Computed values

compound	space group	case	method	dNN(K–S) at q = -3 [angstrom]	magnitude of the K displacement from its lattice site for defect charge -3 [angstrom]
molybdenite (MoS2)	P63/mmc	K_Mo center	DD-RSH-CAM	2.66	0.01